Task: estimate the r2SCAN meta-GGA result for Ga3Ge2IrScY2 in Amm2, orthorhombic.
Answer: bulk modulus 103 GPa

Task: estimate the DFT (PBEsol) result for MoCr4 in I4/m.
Answer: bulk modulus 276 GPa

Q: What does PET-MAD-S 1.6 (machine-learned potential) give for Zn5Te2SSe2 in P1?
A: The bulk modulus is 56 GPa.

Q: What does DFT (PBEsol) give for CoMgZn12 in C2/m, monoclinic?
A: The bulk modulus is 95 GPa.

Q: What does SevenNet-0 (machine-learned potential) give for Ba2CaFe2O9Ru in P-3m1, trigonal?
A: The bulk modulus is 121 GPa.

Q: What does PET-OMAD-S (machine-learned potential) give for Au3BaPt2 in P6/mmm, hexagonal?
A: The bulk modulus is 120 GPa.

Q: What does EAM (force field) give for Ag4AuPd in C2/m, monoclinic?
A: The bulk modulus is 125 GPa.

Task: estimate the SevenNet-0 (machine-learned potential) result for BiCHf2 in P63/mmc, hexagonal.
Answer: bulk modulus 119 GPa

Q: What does r2SCAN meta-GGA give for CsFeI3 in C2/m, monoclinic?
A: The bulk modulus is 9 GPa.

Task: estimate the DFT (PBEsol) result for Fe7Si in I4/mmm.
Answer: bulk modulus 213 GPa

Q: What does PET-OMat-S+D3(BJ) (machine-learned potential) give for Cd2Mg2Se3Te5Zn4 in Pm, monoclinic?
A: The bulk modulus is 46 GPa.

Q: What does DFT (PBEsol) give for Co4Ni3 in P63/m, hexagonal?
A: The bulk modulus is 237 GPa.

Task: estimate the r2SCAN meta-GGA result for Cd3HgSe4 in Amm2, orthorhombic.
Answer: bulk modulus 52 GPa

Task: estimate the SevenNet-0 (machine-learned potential) result for Zr4HfTaMo2C8 in C2/m.
Answer: bulk modulus 259 GPa

Task: estimate the DFT (PBEsol) result for BiCsGaH in P3m1, trigonal.
Answer: bulk modulus 23 GPa

Q: What does rVV10 give for P2STe2 in C2/m, monoclinic?
A: The bulk modulus is 40 GPa.

Task: estimate the MACE-MPA-0 (machine-learned potential) result for Hg4Mg8S7Se4Te in P3m1, trigonal.
Answer: bulk modulus 46 GPa

Task: estimate the DFT (PBEsol) result for Ba2Pt4Cu5Au in Cmmm.
Answer: bulk modulus 120 GPa

Task: estimate the DFT (PBEsol) result for Lu2Mg3N3O3Sc in C2/m, monoclinic.
Answer: bulk modulus 172 GPa

Task: estimate the PET-OMat-S (machine-learned potential) result for GaNTa3 in Cmcm, orthorhombic.
Answer: bulk modulus 214 GPa

Q: What does r2SCAN meta-GGA give for C3NP2RhSr3 in Pm, monoclinic?
A: The bulk modulus is 33 GPa.

Task: estimate the DFT (PBEsol) result for N6Sc5Zr in C2/m, monoclinic.
Answer: bulk modulus 223 GPa

Task: estimate the DFT (PBEsol) result for NiPtScSn in F-43m, cubic.
Answer: bulk modulus 154 GPa

Task: estimate the PET-OMAD-S (machine-learned potential) result for Ag3AuCu4Pt6 in P1, triclinic.
Answer: bulk modulus 185 GPa

Q: What does PET-OMAD-S (machine-learned potential) give for TaTi3Cu3 in P6mm?
A: The bulk modulus is 138 GPa.

Q: What does DFT (PBEsol) give for PbPd4Sc4Sn in P4/m, tetragonal?
A: The bulk modulus is 110 GPa.

Q: What does SevenNet-l3i5 (machine-learned potential) give for TiCu2Ge in P4/mmm?
A: The bulk modulus is 126 GPa.

Q: What does PET-OMat-S (machine-learned potential) give for S5SiY6 in C2/m, monoclinic?
A: The bulk modulus is 84 GPa.

Task: estimate the EAM (force field) result for Mo3W in Fm-3m, cubic.
Answer: bulk modulus 300 GPa

Q: What does DFT (PBEsol) give for Cd2HgZn3Se6 in P3m1?
A: The bulk modulus is 56 GPa.

Q: What does DFT (PBEsol) give for InO3Y in Pnma, orthorhombic?
A: The bulk modulus is 157 GPa.

Task: estimate the SevenNet-0 (machine-learned potential) result for As5GaIn5P in Cm, monoclinic.
Answer: bulk modulus 46 GPa